Simulation summary

gas-phase dissociation In(NHMe) → In + NHMe
functional: r²SCAN-D4//ωB97X-D3(BJ)
remark: not checked against measurements
BDE at 0 K: 2.56 eV

gas-phase dissociation HfEt(NMe2)2 → Hf(NMe2)2 + C2H5
functional: B2GP-PLYP-D3(BJ)//ωB97X-D3(BJ)
remark: not checked against measurements
BDE at 0 K: 2.68 eV